First-principles data

With DFT-LDA, we obtain for Au₅In (110) [P2/m, monoclinic] (film thickness 11.4 Å) (remark: doubtful: the cells may differ in a second way, such as a distortion that only some of them made, so their differences needn't come from the stated change) a work function φ of 5.06 eV.
Calculations on the (101) surface of ScCr2Ga4 [I4/mmm] (3.9 Å film) with GGA-PBEsol yield a work function φ of 4.60 eV.
With BEEF-vdW, we obtain for the (100) surface of MgScHf [P4/nmm] (9.5 Å film) a work function φ of 3.53 eV.
With GGA-PBEsol, we obtain for CoNi₂Sn₄ (110) [C2/m, monoclinic] (film thickness 3.8 Å) a work function φ of 4.56 eV.
Calculations on Ba₂Mg₃Pt₂ (110) [C2/m, monoclinic] (film thickness 12.0 Å) with r²SCAN yield a work function φ of 2.28 eV.
With GGA-PBEsol, we obtain for a slab cut parallel to the (110) plane of MnPt₂Al (around 12 angstroms thick, outermost aluminum swapped out for zinc) a work function φ of 4.81 eV.
With r2SCAN+SOC, we obtain for LuPtP (112̄0) [P6̄m2, hexagonal] (film thickness 6.1 Å) a work function φ of 4.25 eV.
Calculations on a slab cut parallel to the (100) plane of Ni₂InSn₂ (film thickness ca. 9 Å, Miller indices {100} in the underlying tetragonal lattice, Sb substitution at the outermost Sn positions) with WC yield a work function φ of 4.27 eV.
With BEEF-vdW, we obtain for an atomically thin sheet of VSnS₄ [Pmn2₁, orthorhombic] (2 ML) (remark: doubtful: the cells may differ in a second way, such as a distortion that only some of them made, so their differences needn't come from the stated change) a work function φ of 6.41 eV.
With optB88-vdW, we obtain for an atomically thin sheet of RuI₃ [R3̄, rhombohedral] (1 monolayer) a work function φ of 5.44 eV.
Calculations on HfCoAl (101̄0) [P6̄2m, hexagonal] (film thickness 11.8 Å) with DFT-LDA yield a work function φ of 3.81 eV.
Calculations on SrMnSi (100) [P4/nmm, tetragonal] (film thickness 5.9 Å) with HSE (remark: doubtful) yield a work function φ of 2.84 eV.